DFT results

GGA-PBE run on BiMg₂Li₂As (P4mm), 1/1 superlattice finished: electronic DOS in a window of about ±0.4 eV centered on the Fermi energy = 0.168 states/eV per atom
rev-vdW-DF2 run on TaS₂, sheet finished: WF = 5.26 eV
PET-OMAD-S (machine-learned potential) run on NbTaPSbS₂ (Pm), 2/2 superlattice finished: K_0 = 90 GPa
mBJ run on Sc2AlInN4 (I-4m2), 1 + 1 superlattice finished: average electron effective mass = 0.57 m_0
GGA-PBEsol run on Pb3CdSe2S2 (R-3m), 4 + 4 superlattice finished: mass density = 7.809 g/cm³, average distance from each atom to its closest neighbor = 2.911 Å, unit cell dimension a = 4.161 Å, c lattice constant = 81.35 Å, avg. distance from Se to its 6 NNs = 2.981 Å, avg. distance from S to its 6 NNs = 2.905 Å
GGA-PBE run on InGaAl2P4 (P-4m2), 2 + 2 superlattice finished: V/N = 22.1 Å3/atom
SevenNet-l3i5 (machine-learned potential) run on Ba₂AsPBr₂ (P1), 1/1 superlattice finished: ΔH_f = -1.02 eV atom⁻¹
rSCAN run on BeFeCoSi (F-43m) (remark: doubtful) finished: electronic DOS in a window of about ±0.4 eV centered on the Fermi energy = 0.465 states/eV per atom